DFT results

crystal & symmetry & case & theory & result \\
\hline
AsCu$_3$S$_4$ & P$\bar{4}$3m & iron at the arsenic position, 1 in 4 & PBEsol & D(E) averaged from about 0.4 eV below to about 0.4 eV above E$_F$ 0.461 states/eV per atom; spin polarisation near the Fermi level 8.31 %; total spin magnetic moment of the cell 2.787 μ_B; maximum spin magnetic moment on a single atom 2.496 μ_B \\
BiCa$_8$Sb$_5$ & I$\bar{4}$ & tin at the antimony position (site 1 of 2), 1 in 10 & HSE06 & D(E) averaged from about 0.4 eV below to about 0.4 eV above E$_F$ 0.408 states/eV per atom \\
Ga$_3$NiPt$_4$Sr$_2$ & P$\bar{4}$m2 & - & r2SCAN & D(E) averaged from about 0.4 eV below to about 0.4 eV above E$_F$ 0.541 states/eV per atom \\
BiNb$_2$Pd$_9$ & P4/mmm & tantalum at the niobium position, 1 in 4 & PBEsol & D(E) averaged from about 0.4 eV below to about 0.4 eV above E$_F$ 0.695 states/eV per atom \\